Simulation summary

We ran PBEsol on LaCeCuO<sub>4</sub> [Cmcm] (remark: doubtful: the cell and its end members may not have kept one structure) and found that its mixing enthalpy with respect to I4/mmm La<sub>2</sub>CuO<sub>4</sub> and I4/mmm Ce<sub>2</sub>CuO<sub>4</sub> is -39.09 meV/atom.